At the TPSS level, ordered Sn0.2Ge0.8Te [Cm] (remark: doubtful: it includes the strain energy of another functional's geometry) shows a formation energy of -0.13 eV/atom.
According to r²SCAN+rVV10, AlC4SiTi6 [P-6m2] (remark: doubtful: it includes the strain energy of another functional's geometry) has a formation energy of -0.95 eV/atom.
According to PET-OMat-S (machine-learned potential), InAl2P2As [P3m1] has a formation energy of -0.43 eV/atom.
According to vdW-DF-C09, rhombohedral AlBiO3 [R3c] has a formation energy of -2.35 eV/atom.
At the rSCAN level, NaCl-type lanthanum monotelluride (remark: doubtful: it includes the strain energy of another functional's geometry) shows a formation energy of -1.80 eV/atom. Experiment gives it a formation enthalpy of -279.2 kJ/mol, or -1.447 eV/atom (298 K, Knudsen effusion mass spectrometry).
According to GGA-PBEsol, InBi [Pmmn] has a formation energy of 0.00 eV/atom.
At the SevenNet-l3i5 (machine-learned potential) level, ordered Sr0.5Ca0.5ZrO3 [Pmm2] shows a formation energy of -3.16 eV/atom.
According to GGA-PBE, CdMgSe3Zn [P3m1] has a formation energy of -0.84 eV/atom.